With r2SCAN+rVV10, we obtain for Pb3Sn2Ge3Te2Se6 in Cm, no. 8 (remark: doubtful: it includes the strain energy of another functional's geometry) an energy of mixing ΔE_mix (reference states: SnGe3TeSe3 and SnPb3TeSe3, both in space group Pm) of 25.64 meV atom⁻¹.